Simulation summary

bixbyite Y2O3, Ca–N defect pair (Ca_Y–N_O), charge -1, spin 1/2, on the Y site with 6 O at a mean 2.28 Å, about C1 symmetry, nucleus: Ca with 5 O at 2.29 to 2.41 Å and 1 N at 2.51 Å, part of the defect, 2.51 Å from the atom with the most spin / DD-PBE0 on HSE06 geometries (remark: the isotropic part lacks core polarization) / isotropic hyperfine coupling constant a_iso of ⁴³Ca: -11.9 MHz / anisotropic ⁴³Ca hyperfine constant b (A∥ = a + 2b): -3.27 MHz